{"formula": "CeZn2", "sg": "Imma", "xc": "DFT (r2SCAN)", "interband ε2 (3 eV)": 8.9, "interband ε2 (5 eV)": 7.4}